We ran r2SCAN on the (1 0 0) surface plane of ZrCo2As2 (space group P4/nmm, #129) (5.9 Å film) (remark: doubtful) and found that its work function is 4.39 eV.
We ran r2SCAN on Ba2AuZn3 (space group Fmmm) and found that its density of states within about 0.4 eV of the Fermi level is 0.668 states/eV per atom.